Simulation summary

Pt4Pd4Ga [I4/mmm] / MACE-MPA-0 (machine-learned potential) / formation energy -0.24 eV per atom
tetragonal Hf₃Ni₄ [I4/mmm, no. 139] / r2SCAN+rVV10 / formation energy -0.31 eV per atom
AgAu2InSn2 [P-4m2] / SevenNet-0 (machine-learned potential) / formation energy -0.16 eV per atom
rhombohedral InB₄N₂P₃ [R3m, no. 160] / rev-vdW-DF2 / formation energy -0.21 eV per atom